Computed values

compound & system & method & remark & co-adsorption energy of both molecules before reaction (negative if bound) [eV] & reaction energy (from the separated reactants to the separated products) [eV] & reaction energy (from the separated reactants to the adsorbed products, before desorption) [eV] & desorption energy of both gaseous products [eV] \\
\hline
SiO₂(101) (α-cristobalite, 4.9 single silanols/nm²) & reaction O-H* + SiMe(OMe)3 + H2O → O-SiMe(OMe)2* + MeOH + H2O (first ligand exchange), 1.63 nm² cell & HSE06-D3(BJ)//r2SCAN+rVV10 with a CCSD(T) cluster correction & not checked against measurements & -1.82 & -0.65 & -1.77 & 1.13 \\